When gaseous Cr(CO)5(N2)⁺ (doublet, cation of: pentacarbonyl(dinitrogen)chromium) is calculated with ωB97X-D3(BJ), the Hirshfeld charge on the Cr atom is 0.31 e, the least positive Hirshfeld charge on one carbonyl ligand is 0.10 e, the most positive Hirshfeld charge on one carbonyl ligand is 0.13 e, the Hirshfeld charge on the dinitrogen ligand is 0.15 e, the Hirshfeld spin population on the Cr atom is 0.88 and the lowest Hirshfeld spin population on one carbonyl ligand is 0.01.